r²SCAN run on M'-fergusonite europium tantalate finished: hydrostatic pressure coefficient of the energy gap = 20.1 meV/GPa, computed hydrostatic deformation potential of the gap (dE_g/dlnV) = -2.99 eV, computed hydrostatic deformation potential of the lowest direct gap (dE/d ln V) = -2.18 eV, volume dependence of the magnetic moment, ∂ln m/∂ln V = 0.08, bulk modulus (K) = 149 GPa
r²SCAN+rVV10 run on BCl3 (P63/m) finished: hydrostatic pressure coefficient of the energy gap = -234 meV/GPa, computed hydrostatic deformation potential of the gap (dE_g/dlnV) = 1.89 eV, computed hydrostatic deformation potential of the lowest direct gap (dE/d ln V) = 0.82 eV, bulk modulus (K) = 8.1 GPa
r²SCAN+rVV10 run on Cs-Li-In-Bi compound Cs₂LiInBi₂ (Ibam) finished: hydrostatic pressure coefficient of the energy gap = -64.8 meV/GPa, computed hydrostatic deformation potential of the gap (dE_g/dlnV) = 1.11 eV, computed hydrostatic deformation potential of the lowest direct gap (dE/d ln V) = 0.53 eV, bulk modulus (K) = 17.1 GPa
r²SCAN+rVV10 run on C₃H₆MnN₄O₄ (Pca2₁) finished: hydrostatic pressure coefficient of the energy gap = -109 meV/GPa, computed hydrostatic deformation potential of the gap (dE_g/dlnV) = 3.72 eV, computed hydrostatic deformation potential of the lowest direct gap (dE/d ln V) = 3.80 eV, volume dependence of the magnetic moment, ∂ln m/∂ln V = 0.02, bulk modulus (K) = 34.2 GPa